formula; symmetry; case; theory; result
α-aluminum oxide; R-3c, rhombohedral; rhenium substituting for aluminum, charge +2, spin 1, about C1 symmetry; PBEsol on HSE06 geometries; "spin population summed over all Al atoms 0.06 electrons; spin population summed over all O atoms 0.58 electrons; spin population summed over all Re atoms 1.36 electrons"
wurtzite aluminum nitride; P6_3mc, hexagonal; ruthenium substituting for aluminum, charge -2, spin 3/2, about C3v symmetry; PBEsol on HSE06 geometries; "spin population summed over all Al atoms 0.30 electrons; spin population summed over all N atoms 0.67 electrons; spin population summed over all Ru atoms 2.03 electrons"